Calculated properties

In2Ni12CrV (space group I4/mmm); PBEsol; magnetization M 0.07 μB per atom
VHf2TiO8 (space group C222); SOGGA11; magnetization M 0.08 μB per atom
Sc3CrN4 (space group P2/c); HSE06; magnetization M 0.00 μB per atom
C6H18Cr2N12 (space group R-3), -1.6% uniaxial strain parallel to [1-100]; r²SCAN0; magnetization M 0.16 μB per atom
NiTiGe (space group P-6m2), in the unit cell of TiIrGe; LDA (remark: doubtful); magnetization M 0.00 μB per atom
Mn2CeBaO6 (space group P4/mmm); optB86b-vdW+SOC; magnetization M 0.77 μB per atom
PtFe (space group Pm-3m); WC (remark: not the ground state); magnetization M 1.70 μB per atom [lab value: PtFe (L1_0, P4/mmm): saturation moment per atom = 1.7 μB (approximate value, magnetometry)]
Ni8In4Co (space group C2/m); PBEsol; magnetization M 0.19 μB per atom